First-principles data

Sc$_3$Ru (Immm, orthorhombic) | r²SCAN | wavelength of the reflectance dip 630 nm | dip reflectivity R$_{dip}$ 45 %
Ca$_2$LaAl (P4mm, tetragonal) | r²SCAN | wavelength of the reflectance dip 400 nm | dip reflectivity R$_{dip}$ 44 %
LaRuIrP$_2$ (P4/nmm, tetragonal) | r²SCAN | wavelength of the reflectance dip 600 nm | dip reflectivity R$_{dip}$ 39 %
La$_4$RhPt (P2$_1$/m, monoclinic) | r²SCAN | wavelength of the reflectance dip 390 nm | dip reflectivity R$_{dip}$ 43 %
Bi$_3$Te$_4$ (Cmmm, orthorhombic) | r²SCAN+rVV10 | wavelength of the reflectance dip 410 nm | dip reflectivity R$_{dip}$ 62 %
CaPdAl (P$\bar{6}$2m, hexagonal) | r²SCAN | wavelength of the reflectance dip 400 nm | dip reflectivity R$_{dip}$ 38 %
Sc$_3$AgAl$_3$Sn$_2$ (P$\bar{6}$2m, hexagonal) | r²SCAN | wavelength of the reflectance dip 420 nm | dip reflectivity R$_{dip}$ 47 %
Ca$_4$Ga$_2$Ge$_5$ (P2/m, monoclinic) | r²SCAN | wavelength of the reflectance dip 720 nm | dip reflectivity R$_{dip}$ 42 %
Ru5PtGa6 (Immm) | r²SCAN | wavelength of the reflectance dip 670 nm | dip reflectivity R$_{dip}$ 33 %
Tm$_2$Ni$_2$In (Cmmm, orthorhombic) | r²SCAN | wavelength of the reflectance dip 390 nm | dip reflectivity R$_{dip}$ 45 %
CuNi$_2$Te$_4$ (Fd$\bar{3}$m, cubic) | r²SCAN | wavelength of the reflectance dip 650 nm | dip reflectivity R$_{dip}$ 50 %
YAsSe (P4/nmm, tetragonal) | r²SCAN | wavelength of the reflectance dip 460 nm | dip reflectivity R$_{dip}$ 21 %
CaMgPt2Ga2 (P-3m1) | r²SCAN | wavelength of the reflectance dip 410 nm | dip reflectivity R$_{dip}$ 34 %
Sc$_2$Rh$_5$SiB$_2$ (P4/mbm, tetragonal) | r²SCAN | wavelength of the reflectance dip 420 nm | dip reflectivity R$_{dip}$ 41 %
Zr$_7$In (Fm$\bar{3}$m, cubic) | r²SCAN | wavelength of the reflectance dip 420 nm | dip reflectivity R$_{dip}$ 49 %
La2Y2Rh3 (I213) | r²SCAN | wavelength of the reflectance dip 660 nm | dip reflectivity R$_{dip}$ 50 %
Y$_3$RuZn$_2$ (Cmmm, orthorhombic) | r²SCAN | wavelength of the reflectance dip 400 nm | dip reflectivity R$_{dip}$ 41 %
Mg$_2$Rh$_2$Zn$_3$ (C2/m, monoclinic) | r²SCAN | wavelength of the reflectance dip 420 nm | dip reflectivity R$_{dip}$ 40 %
Ba$_4$Ir$_2$CuZn (P$\bar{6}$m2, hexagonal) | r²SCAN+rVV10 | wavelength of the reflectance dip 690 nm | dip reflectivity R$_{dip}$ 36 %
SrMg$_2$Pt$_4$Ge$_4$ (I$\bar{4}$2m, tetragonal) | r²SCAN | wavelength of the reflectance dip 430 nm | dip reflectivity R$_{dip}$ 41 %
Zr3Si (I4/mmm) | r²SCAN | wavelength of the reflectance dip 450 nm | dip reflectivity R$_{dip}$ 48 %
RhGaGe (F$\bar{4}$3m, cubic) | r²SCAN | wavelength of the reflectance dip 570 nm | dip reflectivity R$_{dip}$ 43 %
CaScMg2 (P4/mmm) | r²SCAN | wavelength of the reflectance dip 650 nm | dip reflectivity R$_{dip}$ 50 %
Cs3Au2Br7 (I4/mmm) | r²SCAN+rVV10 | wavelength of the reflectance dip 550 nm | dip reflectivity R$_{dip}$ 7 %